Simulation summary

According to HSE06-D3(BJ)//r²SCAN+rVV10, H2 adsorbed on a full inhibitor layer of acetylacetone (enol) (bound by Hacac + OH* → C5H7O2* + H2O; 3.3 per nm²) on amorphous HfO2 with 6.7 OH per nm² (1.19 nm² cell) (remark: r2SCAN+rVV10 missed its lab check on layers' densities and losses; one patch of a glass that a learned potential made) has a molecular adsorption energy (negative if bound) of -0.16 eV.
At the PBE0-D3(BJ)//ωB97X-D3(BJ) level, the gas-phase dissociative ionization e⁻ + Cu(acac)(NH3) → Cu(acac) + NH3⁺ + 2 e⁻ (acac: acetylacetonato) (remark: not checked against measurements) shows a minimum energy thermochemically required for the reaction at 0 K of 11.21 eV.
According to HSE06 + Boltzmann transport with a constant mean free path, BaMgSi (space group P4/nmm) (at the r2SCAN equilibrium geometry) (remark: the same calculation in r2SCAN missed its lab check; its Fermi surface is small, so slight doping could change this greatly; the mean Hall coefficient's sign depends on the scattering that is assumed; so anisotropic that a polycrystal's value can lie far from the mean) has a low-field Hall coefficient R0 for H ∥ a at T = 295 K of 3.94 ×10⁻¹⁰ m³/C, an initial slope dρ_H/dB of the ordinary Hall resistivity at 295 K for B ∥ c (negative if electron-like) of 22.4 ×10⁻¹⁰ m³/C and an orientationally averaged weak-field ordinary Hall coefficient at 295 K of 10.1 ×10⁻¹⁰ m³/C.
According to RPBE + harmonic transition-state theory on rescaled rev-vdW-DF2 geometries and vibrations, H diffusion toward the bulk at the Si-terminated NiSi₂(111) surface (H at 2.0 at./nm², from its strongest binding site up to 2.58 Å under the surface to its strongest 2.58 to 5.16 Å under it, uncorrected for tunneling) (remark: not checked against measurements) has a rate constant at 200 °C expressed as log₁₀(k/s⁻¹) of 6.9, a rate constant at 300 °C expressed as log₁₀(k/s⁻¹) of 8.1 and a rate constant at 400 °C expressed as log₁₀(k/s⁻¹) of 8.9.
At the r²SCAN+rVV10 level, a surface O atom (bonded to Si, and to Hf of the adsorbate; 0.4 Å below the adsorbate-free surface's top heavy atom) beside the adsorbed product of the step O-H* + O-Hf(NEtMe)3* → (O)2Hf(NEtMe)2* + HNEtMe (earlier: Hf(NEtMe)4 binds at O-H and loses NEtMe as HNEtMe) on a-SiO₂ with OH coverage of 4.1 nm⁻² (θ = 0.69 nm⁻²) (remark: one small patch, and a learned potential made the glass; the surface is metastable, as it has a lower form; the product may have lower forms) shows an O–Si bond length of 1.60 angstrom and an interatomic distance of the O-Hf bond (substrate to adsorbate) of 2.01 angstrom.
At the rev-vdW-DF2 level, *CH₂CHCH(CH₂)O → *CH₂CHCHCH₂ + *O over Mo(110) (remark: not checked against measurements) shows a reaction energy for separately adsorbed reactants and products of -1.90 eV.
At the RPBE//rev-vdW-DF2 level, Al(C₂H₅)Cl* → AlCl* + C₂H₅* on Al/Ni-terminated NiAl(110) shows an activation energy from the adsorbed reactant of 0.86 eV.
At the RPBE level, Ni_6/(2×2)-O/Ru(0001) (θ_O = 0.25 ML, O at hcp sites) (lowest-energy geometry found, no chemical reaction with the support) (remark: the same calculation in r2SCAN+rVV10 missed its lab check; a larger cell may hold a lower, longer shape; rests on an intact structure that is metastable against reacting with the surface) shows an Eb/n relative to isolated adatoms (positive = attractive) of 0.44 eV, an E_detach (one atom to an isolated adatom) of 0.52 eV, an energy per atom relative to the bulk metal of 0.67 eV, an average binding energy per atom of the supported cluster, free-atom reference (positive = bound) of 3.47 eV, an energy to split into supported clusters of 4 and 2 atoms of 0.90 eV and an energy to split into supported clusters of 3 and 3 atoms of 0.57 eV.